First-principles data

When Y₃In₅(110) in Cmcm is calculated with r²SCAN, the γ_surf is 0.97 J/m2. We ran r²SCAN on the (011) surface of Hf3Zn4Ga4 in Immm and found that its γ_surf is 1.34 J/m2. We ran r²SCAN on AuAl₁₆Ti₇O₄₀(010) in Fmm2 (remark: perhaps lowered by a distortion) and found that its γ_surf is 2.39 J/m2. When Ag₂CdGeTe₃Se(110) in Cm is calculated with r²SCAN+rVV10 (remark: perhaps lowered by a distortion), the γ_surf is 0.42 J/m2. When SbXe₈I₇F₅₆(001) in I4 is calculated with r²SCAN+rVV10, the γ_surf is 0.14 J/m2. We ran r²SCAN on the (001) surface of Ba11Sr4PdO16 in I4/mmm and found that its γ_surf is 0.42 J/m2. We ran r²SCAN+rVV10 on the (11-20) surface of Ca6N2Te3 in R-3c and found that its γ_surf is 0.72 J/m2. When TbMgGa₃(103) in I4̄m2 is calculated with r²SCAN, the γ_surf is 0.81 J/m2. We ran r²SCAN on the (110) surface of ScGa7Al24N32 in Cm and found that its γ_surf is 2.25 J/m2. When Fe₃Pb₂(101̄1) in R3̄m is calculated with r²SCAN, the γ_surf is 0.65 J/m2. When Ta₅W₄(211) in I4/mmm is calculated with r²SCAN+rVV10, the γ_surf is 3.67 J/m2. We ran r²SCAN on LaPd₅(303̄1) in P6/mmm and found that its γ_surf is 1.45 J/m2. We ran r²SCAN on ZrSb(101̄2) in P6₃/mmc and found that its γ_surf is 1.08 J/m2. We ran r²SCAN on AgMg₂InSe₄(100) in Pmn2₁ and found that its γ_surf is 0.42 J/m2. We ran r²SCAN on BaCa₂O₃(101̄2) in P3̄m1 and found that its γ_surf is 0.50 J/m2. When Nb₄W₅(110) in I4/mmm is calculated with r²SCAN, the γ_surf is 2.74 J/m2. When Cu₂GeTeS₂(100) in Cmc2₁ is calculated with r²SCAN, the γ_surf is 0.33 J/m2. We ran r²SCAN on PmTiSbO₆(21̄1̄2) in P312 and found that its γ_surf is 1.11 J/m2. When Zn₂SnSiP₄(102) in I4̄ is calculated with r²SCAN+rVV10, the γ_surf is 1.07 J/m2. We ran r²SCAN on Mg₂Cu(100) in Fddd and found that its γ_surf is 1.04 J/m2. When InGaAsP(112̄3) in R3m is calculated with r²SCAN, the γ_surf is 0.71 J/m2. When the (100) surface of Ca2AuZn5 in Cmcm is calculated with r²SCAN, the γ_surf is 0.96 J/m2. We ran r²SCAN on NiGeSb(011) in Pbca (no spin) and found that its γ_surf is 0.95 J/m2. We ran r²SCAN on DyCoCd(010) in Cmcm and found that its γ_surf is 1.03 J/m2. We ran r²SCAN on SrPdCu(121) in Imma and found that its γ_surf is 0.78 J/m2. We ran r²SCAN on Sc₂Ni₃Ir(011̄2) in R3̄m (no spin) and found that its γ_surf is 2.10 J/m2. When Ca₁₆Ge₁₅SiO₄₈(101̄) in P1̄ is calculated with r²SCAN, the γ_surf is 1.34 J/m2. When the (211) surface of Cu2BeGeTe4 in I-42m is calculated with r²SCAN+rVV10, the γ_surf is 0.53 J/m2. We ran r²SCAN on Ba₃Ga₂O₆(001) in I4/mmm and found that its γ_surf is 0.44 J/m2. We ran r²SCAN+rVV10 on the (10-1) surface of Ga2TeS2 in Cc and found that its γ_surf is 0.46 J/m2. We ran r²SCAN+rVV10 on Ag₃SnTe₃(010) in P2₁/c and found that its γ_surf is 0.34 J/m2. When AgCuZnSnTe₄(112) in I4̄ is calculated with r²SCAN+rVV10 (remark: may be polar), the γ_surf is 0.48 J/m2.